Computed values

optB88-vdW//r²SCAN+rVV10 predicts that the reaction Ru(tmm)(CO)3 → Ru(tmm)(CO)2* + CO (Ru(tmm)(CO)3 = tricarbonyl(trimethylenemethane)ruthenium) at a full inhibitor layer of (3-aminopropyl)triethoxysilane (bound by APTES + H* → SiC7H18NO2* + C2H6O; 1.4 per nm²) on a-SiO<sub>2</sub> with a surface OH coverage of 4.1 per nm² (1.45 nm² cell) (remark: not checked against measurements; one patch of a glass that a learned potential made; other bonds change too; the slab has a lower form) has a reaction energy with the products still adsorbed, referenced to the separated reactants of 0.84 eV and a reaction energy from the separated reactants to the separated products of 0.99 eV.
rev-vdW-DF2 predicts that the reaction Al(iPr-amd)(C2H5)* → Al(iPr-amd)* + C2H5* on Al-terminated θ-CuAl2(001) (iPr-amd: N,N'-diisopropylacetamidinate) (remark: this method puts whole depositions too far uphill) has a reaction energy for separately adsorbed reactants and products of 0.26 eV.
rev-vdW-DF2//r²SCAN+rVV10 predicts that the reaction [C2H3O2]* + MoOF4 → F* + [C2H3O2]MoOF3 at a full inhibitor layer of acetic acid (bound by AcOH + NH2* → C2H3O2* + NH3; 4.3 per nm²), less one molecule per cell, on amorphous Si3N4 with 4.3 NH2 and 4.3 NH per nm² (1.16 nm² cell) (remark: not checked against measurements; its edge-sharing tetrahedra may be unusually reactive; one patch of a glass that a learned potential made; the slab has a lower form) has a reaction energy with the products still adsorbed, referenced to the separated reactants of -0.98 eV and a reaction energy from the separated reactants to the separated products of -0.32 eV.
r²SCAN+rVV10//rev-vdW-DF2 predicts that CHNH<sub>2</sub>* → CNH<sub>2</sub>* + H* on Co/Si-terminated CoSi(100) (remark: not checked against measurements; the slab's lower magnetic state isn't used) has a reaction energy for separately adsorbed reactants and products of 0.79 eV.
r²SCAN+rVV10//rev-vdW-DF2 predicts that the reaction Al(CH3CH(CH2)CH3)2Br* → Al(CH3CH(CH2)CH3)Br* + CH3CH(CH2)CH3* on Al/Sc-terminated Al3Sc(111) (remark: this method puts whole depositions too far uphill) has a reaction energy for separately adsorbed reactants and products of -0.12 eV.
rev-vdW-DF2//r²SCAN+rVV10 predicts that the reaction O-Hf(NEtMe)3* → O-Hf(NEtMe)(NMeCHMe)* + HNEtMe (hydrogen transfer between ligands; following O-H* + Hf(NEtMe)4 → O-Hf(NEtMe)3* + HNEtMe; the grafted Hf is bonded to two O of the surface) on hydroxylated monoclinic HfO<sub>2</sub>(-111) with 2.3×10¹⁴ cm⁻² terminal and 2.3×10¹⁴ cm⁻² bridging OH groups (1.31 nm² cell) (remark: not checked against measurements) has a reaction energy to the separated products of 2.19 eV, a ΔE<sub>rxn</sub> (separated products, best site found) of 2.07 eV, a surface reaction energy excluding product desorption of 1.07 eV and a desorption energy of the gas-phase product of 1.11 eV.
r²SCAN+rVV10 predicts that the etch step *SnF + *O + HF(g) + H2O(g) → *SnF-F + *O-H + H2O(g) (HF splitting its H-F bond over SnF and O, with H2O as the proton's relay) on fluorinated rutile SnO2(110), with 4.7 terminal F and 4.7 bridging F per nm² (1.29 nm² cell) (remark: not checked against measurements; other bonds change too; sensitive to the slab's thickness) has an E<sub>rxn</sub> at the best site found, isolated reactants to isolated products of 0.98 eV.
rev-vdW-DF2//r²SCAN+rVV10 predicts that the reaction SiMe3(NMe2) → SiC4H12N* + CH3* (SiMe3(NMe2) = (dimethylamino)trimethylsilane) on bare amorphous Al<sub>2</sub>O<sub>3</sub> substrate (1.11 nm² cell) (remark: not checked against measurements; one patch of a glass that a learned potential made) has a reaction energy with the products still adsorbed, referenced to the separated reactants of -2.30 eV.
r²SCAN+rVV10//rev-vdW-DF2 predicts that the reaction Mo(C6H6)* + O* → Mo(cyclo[CCHCHCHCHCH])* + OH* on Mo(111) (remark: this method puts whole depositions too far uphill) has a reaction energy for separately adsorbed reactants and products of 0.38 eV.
RPBE//r²SCAN+rVV10 gives the reaction C4H9S* + H2 → BuSH + H* at a full inhibitor layer of butanethiol (bound by BuSH → C4H9S* + ½ H2; 5.6 per nm²) on bare TiN(100) (1.78 nm² cell) (remark: r2SCAN+rVV10 missed its lab check on layers' densities and losses) a reaction energy with the products still adsorbed, referenced to the separated reactants of 1.10 eV, a reaction energy from the separated reactants to the separated products of -0.54 eV and an E<sub>des</sub> of the gaseous product of -1.64 eV.
RPBE//rev-vdW-DF2 predicts that CH<sub>3</sub>C(O)<sub>2</sub>CHC(C)O* → CH<sub>3</sub>C(CH)(O)O* + CCO* on Ru(10-11) (remark: not checked against measurements) has a reaction energy for separately adsorbed reactants and products of -0.46 eV.
RPBE//r²SCAN+rVV10 predicts that the etch step *CoI + *I → CoI2(g) (the Co is an adatom, and takes I from the terrace) on Co(0001) with 1.2 I per nm² on its terrace (0.84 nm² cell) (remark: not checked against measurements; the open-shell product is less sure) has a reaction energy to the separated products of 2.39 eV, a desorption energy of the volatile product of 2.38 eV and a negative of the adsorption energy of the gaseous product in its most stable adsorbed form found of 2.51 eV.
r²SCAN+rVV10//rev-vdW-DF2 gives the reaction Ir(MeCp)(cod)* → Ir(MeCp)* + cod* on Ir(211) (cod: 1,5-cyclooctadiene) (remark: this method puts whole depositions too far uphill) a reaction energy for separately adsorbed reactants and products of -1.58 eV.
rev-vdW-DF2 predicts that SiF<sub>2</sub>N(CH<sub>3</sub>)<sub>2</sub>(a) → N(CH<sub>3</sub>)<sub>2</sub>(a) + SiF<sub>2</sub>(a) at the Si-terminated NiSi<sub>2</sub>(111) surface (remark: not checked against measurements) has a reaction energy for separately adsorbed reactants and products of 0.36 eV.
r²SCAN+rVV10//rev-vdW-DF2 gives Si<sub>3</sub>H<sub>8</sub>* dissociation to SiH<sub>3</sub>SiH<sub>2</sub>SiH<sub>2</sub>* + H* over Si-precovered, Si-terminated tetragonal MoSi<sub>2</sub>(112) (16.9 adatoms/nm²) (1.24 nm² cell) (remark: not checked against measurements; the surface itself rearranges; the layer rearranges into a lower form than its reference; the layer has a lower arrangement that the search missed) a reaction energy for separately adsorbed reactants and products of -1.52 eV.
rev-vdW-DF2 predicts that the reaction Ni(dmap)2* + O* → Ni(CH3N(CH2)CH2CH(CH3)O)(dmap)* + OH* on Ni(111) (dmap: 1-dimethylamino-2-propoxide) (remark: this method puts whole depositions too far uphill) has a reaction energy for separately adsorbed reactants and products of -0.14 eV.